Computed values

| compound | symmetry | system | functional | remark | result |
|---|---|---|---|---|---|
| α-quartz SiO2 | P3221 | interstitial H atom paired with a Hf-on-Si substitution (H_i–Hf_Si), charge +1, C1 symmetry, local vibrational mode: the only one found about its light atoms, mainly a stretch of O-H | DFT-r2SCAN | further local modes may be missing; rough, as the stretch pulls hard on its neighbours | harmonic frequency 3248 cm-1; harmonic vibrational frequency of the deuterated defect (H → D) 2368 cm-1; harmonic frequency ω with an O atom 0.99 Å away from the defect's H labeled as ¹⁸O instead of ¹⁶O 3237 cm-1 |
| hexagonal GaN | - | interstitial H atom (H_i), charge +1, C3v symmetry, local vibrational mode: the highest of 2, mainly a stretch of N-H | RPBE at r²SCAN's lattice | - | harmonic frequency 3537 cm-1 |
| (001) face of silicon (2×1 structure, rest of the surface covered with H) | - | band of the rock of BH2 bonded to Ge and Si (mixed with the twist of BH2 bonded to Ge and Si; one mode per cell) at the reacting site after the step B2H6(g) → BH3* + BH3(g) (at the two atoms of one dimer (bare Si and bare Ge)), lateral cell size 2.4 nm² | r²SCAN+rVV10 | the product may have lower forms | harmonic vibrational frequency 606 cm-1; harmonic band position after H → D exchange 470 cm-1 |
| Si0.5Ge0.5(100), with OH on each dimer's Si and H on its Ge, on alternate sides of the row | - | band of the bend of GeH bonded to two Ge and Si (mixed with the bend of GeH bonded to Ge and two Si; 2 modes per cell), lateral cell size 1.2 nm² | r²SCAN+rVV10 | one random arrangement of the alloy | intensity-weighted band center in the harmonic approximation 556 cm-1; harmonic band position after H → D exchange 399 cm-1 |
| gaseous GaI2⁺ | - | singlet, cation of: gallium diiodide | ωB97X-D3(BJ) | - | harmonic frequency 1 of 4 (lowest to highest) 72 cm-1; harmonic frequency 2 of 4 (lowest to highest) 76 cm-1; harmonic frequency 3 of 4 (lowest to highest) 190 cm-1; harmonic frequency 4 of 4 (lowest to highest) 413 cm-1 |
| bixbyite In2O3 | Ia-3 | Mo-on-In substitution paired with a C-on-O substitution (MoIn–CO), charge +3, C1 symmetry, local vibrational mode: the highest of 2, an asymmetric O-C-Mo stretch | PBEsol at r²SCAN's lattice | its lab check passed, but had no case like this | harmonic frequency 1274 cm-1 |
| gaseous Nb(OH) | - | name: hydroxoniobium | ωB97X-D3(BJ) | - | harmonic frequency 1 of 3 (lowest to highest) 572 cm-1; harmonic frequency 2 of 3 (lowest to highest) 678 cm-1; harmonic frequency 3 of 3 (lowest to highest) 3854 cm-1 |
| monoclinic HfO2 | P21/c | Sn on Hf's site next to interstitial O, charge +1, C1 symmetry, local vibrational mode: the only one, mainly a stretch of O-O | HSE06 at r²SCAN's lattice | its lab check passed, but had no case like this | harmonic frequency 1065 cm-1 |
| gaseous HfHF | - | name: fluorohydridohafnium | ωB97X-D3(BJ) | - | harmonic frequency 1 of 3 (lowest to highest) 352 cm-1; harmonic frequency 2 of 3 (lowest to highest) 653 cm-1; harmonic frequency 3 of 3 (lowest to highest) 1706 cm-1 |
| beta-Si3N4 | - | vacant Si site paired with an O-on-N substitution (VSi–ON), charge -3, Cs symmetry, local vibrational mode: the only one found about its light atoms, in a phonon gap | RPBE at r²SCAN's lattice | its lab check passed, but had no case like this; further local modes may be missing; may lie within the host's longitudinal optical band | harmonic frequency 748 cm-1 |
| rutile SnO2 | P42/mnm | C on O's site, charge +2, C1 symmetry, local vibrational mode: the highest of 3, mainly a stretch of O-C | RPBE at r²SCAN's lattice | its lab check passed, but had no case like this | harmonic frequency 1362 cm-1 |
| monoclinic ZrO2 | P21/c | Mg-on-Zr substitution paired with a C-on-O substitution (MgZr–CO), charge +2, at a 3-fold site of O, C1 symmetry, local vibrational mode: the 3rd highest of 3 | RPBE at r²SCAN's lattice | its lab check passed, but had no case like this; may lie within the host's longitudinal optical band | harmonic frequency 798 cm-1 |